Calculated properties

compound; space group; system; lab value; theory; remark; result
CrTaC2; P4/mmm; (1 1 0) slab, 4.3-Å-thick slab; -; PBEsol+DMFT; -; "maximum dynamically screened moment of a d shell in the paramagnetic state 0.603 μB; maximum equal-time d-shell moment 2.048 μB; quasi-particle mass in units of the bare band mass 1.433"
HfPt4S2Se8; -; Sb at the Se position (Sb(Se)) (site 6 of 8) in a sheet, 1-in-16 replacement; -; r2SCAN; doubtful: the cells may differ in a second way, such as a distortion that only some of them made, so their differences needn't come from the stated change; substitution energy E_sub 0.7 eV
ZnInAsTe; R3m; (11-20) slab, 8.6-Å-thick slab; -; LDA; -; electron affinity χ 4.1 eV
ZrNbTi6Si8; P2/m; neutral missing Ti atom (v(Ti)) (site 3 of 4), 32-atom supercell, elemental reference states; -; r2SCAN; -; E_f 1.7 eV
ScPd2AgGa2; P-3m1; -; -; r2SCAN; -; N(E) within ~0.4 eV of E_F 0.424 states/eV per atom
LiBaBO3; P2_1/c; Pb at the Li position (Pb(Li)), 1-in-4 replacement; -; PBEsol+U; -; "M_tot per cell 1 μB; maximum local spin moment 0.414 μB"
FeCo2; C2/m; (110) surface, 6.8 Å film; -; EAM (force field); doubtful: this method may have relaxed the cell to another structure than the given one; specific surface energy 2.1 J/m2
Zn15CdS10Te6; Cm; near pair; -; HSE06; -; "calculated max. energy gap near E_F 1.119 eV; calculated occupied-unoccupied gap 1.119 eV; energy change ΔE on forming the pair from isolated defects -0.013 eV"
Ru4Ir5; I4/mmm; -; -; r2SCAN; -; cell volume per atom 14 Å3/atom
MgCo4Ge6; I-42m; (0 0 1) slab, 4.3-Å-thick slab; -; HSE06; -; N(E) within ~0.2 eV of E_F 0.488 states/eV per atom
MgAl2Se3S; Cm; -; -; PET-OMat-S+D3(BJ) (machine-learned potential); -; "Hill-averaged shear modulus G_H 20.70 GPa; VRH Young's modulus 53.52 GPa; highest Γ-point phonon frequency of the simulation cell 440.8 cm-1; ΔE_mix vs. I-42m MgAl2Se4 and I-42m MgAl2S4 4.156 meV atom⁻¹; Poisson's ratio (Hill) 0.293; longitudinal sound velocity v_l (polycrystalline) 4.502 km/s"
Sc3P2Bi; P6_3/mmc; Hf at the Sc position (Hf(Sc)) (3-fold site), 1-in-18 replacement; -; HISS; -; N(E) within ~0.4 eV of E_F 0.253 states/eV per atom
Ta3V2Mo3; Immm; (010) surface, 11.2 Å film; -; HSE12s; -; N(E) within ~0.2 eV of E_F 0.798 states/eV per atom
D019 Ti3In; P63/mmc; -; a = 5.92 Å (D0_19 (Ni3Sn type), 298 K, X-ray diffraction); PBEsol; -; "unit-cell edge length a 5.827 Å; cell parameter along the c axis 4.729 Å"
CdO; Fm-3m; Te at the Cd position (Te(Cd)), 6.25% Te doping; -; r2SCAN; -; N(E) within ~0.4 eV of E_F 0.067 states/eV per atom
SrRuTeO6; P312; F at the O position (F(O)), 1-in-18 replacement; -; AM05; -; "M_tot per cell 5 μB; maximum local spin moment 1.230 μB"
TaCrB4; P6/mmm; -; -; HSE06; -; "N(E) within ~0.2 eV of E_F 0.160 states/eV per atom; DOS spin polarization near E_F 11.96 %; maximum local spin moment 2.582 μB"
La2H5; I4_1/amd; (1 1 0) slab, 5.8-Å-thick slab; -; HSE06; -; N(E) within ~0.2 eV of E_F 0.265 states/eV per atom
ScTeS; Cmcm; Br at the Te position (Br(Te)), 1-in-12 replacement; -; TM; doubtful: it includes the strain energy of another functional's geometry; substitution energy E_sub -0.9 eV
ZrAuInSn; Pmmm; -; -; OFR2; -; N(E) within ~0.4 eV of E_F 0.423 states/eV per atom
Ta2AuAl; P4mm; (110) surface, 6.0 Å film; -; WC; doubtful: it includes the strain energy of another functional's geometry; specific surface energy 2.2 J/m2
BaMnIrAs2; I-4m2; -; -; r2SCAN; not the ground state; calculated band gap 0.0 eV
MgMnP; P4/nmm; Pb at the Mg position (Pb(Mg)), 1-in-8 replacement; -; PET-OMat-S (machine-learned potential); -; substitution energy E_sub 2.0 eV
In3GaAl8As12; Cm; -; -; r2SCAN; -; formation enthalpy -0.5 eV atom⁻¹